{"formula": "FeAsS", "sg": "P21/c", "case": "F on S's site, in the growth that favours it most", "xc": "r2SCAN with HSE06 band edges", "defect formation energy ΔH_D,q (q = +1, E_F = E_V) [eV]": 1.73, "defect formation energy ΔH_D,q (q = 0, E_F = E_V) [eV]": 2.20, "defect formation energy ΔH_D,q (q = -1, E_F = E_V) [eV]": 3.48, "defect formation energy ΔH_D,q (q = -2, E_F = E_V) [eV]": 4.92, "defect formation energy ΔH_D,q (q = -3, E_F = E_V) [eV]": 6.59}